DFT results

Crystal, System, Functional, Shortest Ni-Mo distance [Å], Bader charge of the Ni solute [e], "Expansion normal to the boundary, relative to the clean one [Å]"
Ni at the Σ19 (116)[1-10] symmetric tilt grain boundary in bcc Mo, "substituting for Mo, 1.63 solute atoms per nm²", r²SCAN, 2.47, -0.77, -0.18